Q: What does rev-vdW-DF2 give for the decomposition of MoO(OH)Br2* into MoO2Br2* and H* over the Mo/Si-terminated (110) facet of MoSi2 in its tetragonal phase?
A: The O-H distance in the transition state (breaking bond) is 1.46 Å, the magnitude of the transition state's imaginary frequency (rigid slab) is 1079 cm-1, the net Bader charge on the adsorbate in the transition state is -1.30 e and the zero-point correction to the forward barrier is -0.18 eV.

Task: estimate the rev-vdW-DF2 result for H2O* + O* → 2 OH* over the (211) face of Ir at an initial O coverage of 9.1 nm⁻² (cell cross-section 1.09 nm^2) (remark: the layer has a lower arrangement that the search missed; the layer rearranges into a higher form than its reference, and a lower one may exist; the search may have missed a lower arrangement of the layer).
Answer: O-H distance in the transition state (breaking bond) 1.23 Å, H-O distance in the transition state (forming bond) 1.23 Å, magnitude of the transition state's imaginary frequency (rigid slab) 917 cm-1, net Bader charge on the adsorbate in the transition state -0.71 e and zero-point correction to the forward barrier -0.12 eV

Task: estimate the rev-vdW-DF2 result for H atom transfer from adsorbed CH2OH to the Al-terminated NiAl(100) surface, leaving HCHO*.
Answer: O-H distance in the transition state (breaking bond) 1.36 Å, magnitude of the transition state's imaginary frequency (rigid slab) 1339 cm-1, net Bader charge on the adsorbate in the transition state -1.55 e and zero-point correction to the forward barrier -0.19 eV

Task: estimate the rev-vdW-DF2 result for hfacH* → hfac* + H* on Rh(100) (Hhfac: hexafluoroacetylacetone (enol), hfac: hexafluoroacetylacetonate).
Answer: O-H distance in the transition state (breaking bond) 1.36 Å, magnitude of the transition state's imaginary frequency (rigid slab) 1214 cm-1, net Bader charge on the adsorbate in the transition state -0.86 e and zero-point correction to the forward barrier -0.20 eV